Computed values

GGA-PBE run on ScGaN2 (P3m1), (11-20) surface, 5.1 Å film finished: mean nearest-neighbor separation = 1.948 Å, z_max − z_min of the slab's atomic positions = 3.488 Å, minimum atomic pair distance r_min = 1.871 Å